## monoclinic scandium aluminum nitride (ScAl7N8) in Cm, Co_Al defect, alloy with ordered site occupancy, 2a crystallographic site with 4 adjacent nitrogen atoms, 1.91 Å away on average
r2SCAN with HSE06 band edges results
remark: less sure for a partly filled d or f shell; the host's gap may be too narrow; this method missed its lab check
transition level above valence band (+1/0): 1.21 eV
transition level below conduction band (+1/0): 4.14 eV
transition level above valence band (0/-1): 2.49 eV
transition level below conduction band (0/-1): 2.85 eV
transition level above valence band (-1/-2): 4.80 eV
transition level below conduction band (-1/-2): 0.55 eV